{"formula": "Ti3VN2", "sg": "Imma", "xc": "vdW-DF-cx", "remark": "doubtful: it includes the strain energy of another functional's geometry", "ΔH_mix relative to Ti2N (P42/mnm) and V2N (P42/mnm) [meV per atom]": -0.718}
{"formula": "orthorhombic TiVN", "sg": "Cmmm", "xc": "LAK", "remark": "doubtful: it includes the strain energy of another functional's geometry", "ΔH_mix relative to Ti2N (P42/mnm) and V2N (P42/mnm) [meV per atom]": -1.013}
{"formula": "orthorhombic TiV3N2", "sg": "Imma", "xc": "mBEEF", "remark": "doubtful: it includes the strain energy of another functional's geometry", "ΔH_mix relative to Ti2N (P42/mnm) and V2N (P42/mnm) [meV per atom]": 7.316}